Calculated properties

Task: estimate the MACE-MPA-0 (machine-learned potential) result for Hg2SSe (space group P3m1) (+2.4% biaxial strain in the (0001) plane).
Answer: softest optical mode frequency at q = 0 (negative if unstable) 24.77 cm-1